| compound | case | functional | remark | Marcus barrier for electron capture in charge state +2 [eV] |
|---|---|---|---|---|
| m-HfO₂ | nitrogen–hydrogen defect pair (N_{O}–Hᵢ), 3-fold Hf-coordinated O site, mean distance 2.08 Å, total magnetic moment 0 μB for q = +2 and 1 μB for q = +1 | hybrid DFT (HSE06) | a lower electronic state was found; one charge is never the lowest (negative U); the carrier changes its orbital on the way; one vibration describes it poorly; such barriers missed their lab check, and real ones can be far lower | 0.02 |